Computed values

Q: What does rev-vdW-DF2 give for CH3C(C)C(C)CH2(ads) → CH2C(C)C(C)CH2(ads) + H(ads) on Ru(0001) at an O precoverage of 3.9 nm⁻² (1.02 nm² cell) (remark: the layer rearranges into a higher form than its reference, and a lower one may exist)?
A: The C-H distance in the transition state (breaking bond) is 1.48 Å, the magnitude of the transition state's imaginary frequency (rigid slab) is 814 cm-1, the net Bader charge on the adsorbate in the transition state is -0.96 e and the zero-point correction to the forward barrier is -0.15 eV.

Q: What does rev-vdW-DF2 give for *CH3N(CH2)CH2 + *O → *CH3N(CH)CH2 + *OH on Mo(110)?
A: The C-H distance in the transition state (breaking bond) is 1.53 Å, the H-O distance in the transition state (forming bond) is 1.22 Å, the magnitude of the transition state's imaginary frequency (rigid slab) is 1402 cm-1, the net Bader charge on the adsorbate in the transition state is -1.73 e and the zero-point correction to the forward barrier is -0.13 eV.